{"formula": "bare W(110)", "case": "reaction Hf(NMe2)4 → C8H23HfN4* + H* (by C-H scission; Hf(NMe2)4 = tetrakis(dimethylamido)hafnium) at a full inhibitor layer of trimethoxy(phenyl)silane (bound by SiPh(OMe)3 → SiC9H13O3* + ½ H2; 1.3 per nm²), less one molecule per cell,, 1.48 nm² cell", "xc": "r2SCAN+rVV10", "Bader charge on the reacting W atom in the transition state [e]": 0.14, "Bader charge on the reacting C atom in the transition state [e]": 0.16, "Bader charge on the reacting H atom in the transition state [e]": -0.18}